## ordered In0.5Al0.5Sb (space group I-42d), Si_Sb, sublattice concentration 1/16
SevenNet-0 (machine-learned potential) results
energy of substitution: 0.80 eV

## Ga4AsN3 (space group P-43m), Si_Ga, sublattice concentration 1/16
DFT-PBEsol results
energy of substitution: -1.04 eV